Task: estimate the r²SCAN result for Cd at the Sn position (site 2 of 5) in Y2Rh3Sn5 [Cmc21] (5% Cd doping).
Answer: density of states within about 0.4 eV of the Fermi level 0.428 states/eV per atom

Q: What does HISS give for the (10-10) Y3Rh2NiIn3 surface [P-62m] (film thickness 12.8 Å) (remark: doubtful: it includes the strain energy of another functional's geometry)?
A: The surface energy is 1.44 J/m2.

Q: What does MACE-MPA-0 (machine-learned potential) give for Ti substituting for Ga in MnGaGe [P4/nmm] (1 in 8)?
A: The substitution energy is -0.44 eV.

Task: estimate the PBEsol result for the (100) surface of InAlS2 [C2] (10.0 Å film).
Answer: ionization energy 4.78 eV